First-principles data

HSE run on triclinic As2 Bi3 Ca3 P1 S1 Se2 [P1] finished: E_form = -0.95 eV/atom
SCAN run on Mg2Zn4Se2S3Te [Cm] finished: calculated band gap = 1.47 eV
HSE run on tetragonal Ca1 Y2 Zn2 [P4/mbm] (remark: doubtful: it includes the strain energy of another functional's geometry) finished: E_form = -0.21 eV/atom
r²SCAN run on orthorhombic In2 P1 Sb1 [Amm2], (110) face, 6.4 Å slab finished: calculated band gap = 0.00 eV